Calculated properties

rev-vdW-DF2 predicts that Mo(NH3)Cl4* dissociation to MoCl4* + NH3* on β-Mo2N(001) (Mo/N termination) (remark: this method missed its lab check; only an estimate, as no saddle converged) has an activation barrier from the adsorbed reactant of 1.15 eV.
optB88-vdW//rev-vdW-DF2 gives the reaction CH* → C* + H* on Al/Sc-terminated Al3Sc(111) (remark: the same calculation in rev-vdW-DF2 missed its lab check) an activation barrier from the adsorbed reactant of 1.45 eV.
DFT (PBEsol) predicts that ZrO2 in the tetragonal P42/nmc structure with Cr replacing 12.5% of the cations, charge-balanced by vacancies on 3.12% of the O sites (stress-free, one quasi-random Zr28Cr4O62 cell) (remark: the same calculation in r2SCAN+rVV10 missed its lab check; the tetragonal cell is distorted, and is tetragonal only on average) has an energy relative to the polar Pca21 phase of -19.5 meV per formula unit.
HISS predicts that N on O's site in amorphous InGaZnO4 (at an O site originally bonded to Ga at 1.82 Å, Zn at 2.01 Å, In at 2.11 Å) (remark: a learned potential made the glass; not checked against measurements, and a related check on crystals missed; one site in one model) has a reaction energy of filling the O vacancy (negative if favourable) (from ½N2, charge 0 when empty and -1 when filled, Fermi level at the conduction band minimum) of -0.52 eV and a reaction energy of filling the O vacancy (negative if favourable) (from ½N2, charge +2 when empty and -1 when filled, Fermi level at the conduction band minimum) of -1.49 eV.
LAK on r2SCAN geometries gives a Ga atom (bonded to 4 O; 3.51 Å from the defect) at an O vacancy holding one H (charge -1; as H on metal; the missing O was bonded to 1 In, 1 Ga and 1 Zn; nearest metals Ga at 1.8 Å, Zn at 2.0 Å, In at 2.5 Å, Zn at 3.0 Å and Zn at 3.3 Å) in In-Ga-Zn oxide (amorphous, 2:1:2 metal atomic ratio) (remark: such values missed their lab check; a learned potential made the glass; it may ionize in a larger cell; metals trap two of the electrons, and in HSE06 such forms are almost never as stable as charge +1; includes a lasting rearrangement of the glass) a quadrupole coupling C_Q of ⁷¹Ga of -7.6 MHz.
r2SCAN+rVV10 gives P42/nmc tetragonal ZrO2 containing 12.5% silicon on the metal sites (stress-free, one quasi-random Zr28Si4O64 cell) (remark: the tetragonal cell is distorted, and is tetragonal only on average) a mean Bader charge of Si of 3.31 e, a mean Bader charge of Zr of 2.69 e and a mean Bader charge of O of -1.39 e.
optB88-vdW//rev-vdW-DF2 predicts that C40 TaSi2 has a harmonic enthalpy of formation at 298 K of -0.333 eV/atom.
r2SCAN+rVV10 gives an adatom of Y on free-standing monolayer 2H-WS2 (remark: the same atoms are lower as another defect; not checked against measurements) a binding energy of the free neutral atom to the sheet (positive if bound) of 2.00 eV.
rev-vdW-DF2 with HSE06 band edges predicts that Ga-site Zn in GaSb (with the pure elements as reservoirs) (remark: an unsure finite-size correction; not checked against measurements) has a formation energy with Fermi level in mid gap of 0.10 eV and a most stable charge with Fermi level in mid gap of -1 e.
RPBE ΔSCF on r2SCAN+rVV10 geometries gives a surface Ti atom (bonded to 5 N, and to Cl of the adsorbate; 0.1 Å below the adsorbate-free surface's top heavy atom; one of 3 alike) beside intact adsorbed BCl3 on clean TiN(100) surface (coverage 0.86 per nm²) (remark: its lab check passed, but had no case like this) a core-level Ti 2p3/2 binding-energy shift (relative to the substrate's own line) of 0.03 eV.
detailed balance with unit sticking on optB88-vdW//rev-vdW-DF2 gives HCl adsorbed on Si-terminated tetragonal MoSi2(112) (remark: the same calculation in rev-vdW-DF2 missed its lab check on binding energies) a log10 of the desorption rate constant in s⁻¹ (200 °C) of 11.1, a log10 of the desorption rate constant in s⁻¹ (300 °C) of 11.6 and a log10 of the desorption rate constant in s⁻¹ (400 °C) of 11.9.
RPBE//rev-vdW-DF2 gives the elementary step C2H4* + * → CH2CH* + H* on Ru(10-11) (remark: not checked against measurements) a reaction energy (each species adsorbed separately) of -0.24 eV.
DD-PBE0 on HSE06 geometries predicts that Sn-site Al in rutile SnO2 (charge +1, spin 1, about C1 symmetry, nucleus: O with 1 Al at 2.09 Å and 2 Sn at 2.21 to 2.23 Å, with the most spin, mean of 2 alike) has an isotropic ¹⁷O hyperfine coupling a of -26.6 MHz, an axial ¹⁷O hyperfine coupling b (A∥ = a + 2b) of -65.1 MHz, a quadrupole coupling eQVzz/h of ¹⁷O of -13.3 MHz and a net spin on the atom (in its Voronoi cell) of 0.902 electrons.
DFT-LDA gives Pca2₁ Hf0.25Zr0.75O2 (stress-free, one quasi-random Zr24Hf8O64 cell, uniform polarization reversal through the tetragonal structure) (remark: not checked against measurements) a switching barrier of 47.3 meV per formula unit and a spontaneous polarization (half the charge switched along c) of 56.5 μC/cm².
r2SCAN meta-GGA gives a Ga atom (bonded to 4 O at 1.81 to 1.88 Å) in In-Ga-Zn oxide (amorphous, 1:1:2 metal atomic ratio) (defect-free, quenched sample 2) (remark: such values missed their lab check; a learned potential made the glass) a quadrupole coupling C_Q of ⁷¹Ga of -17.7 MHz and a field-gradient asymmetry η of 0.32.
harmonic transition-state theory on rev-vdW-DF2 gives conversion of the ring species cyclo[CH(SiI)CHCHCHCH]* to cyclo[CH(Si)CHCHCHCH]* with release of I* onto Co/Si-terminated CoSi(100) (remark: this method missed its lab check on barriers) a log10 of the forward rate constant in s⁻¹ (200 °C) of 4.8, a log10 of the forward rate constant in s⁻¹ (300 °C) of 6.3, a log10 of the forward rate constant in s⁻¹ (400 °C) of 7.4 and a log10 of the backward rate constant in s⁻¹ (300 °C, per site at unit coverages) of 8.6.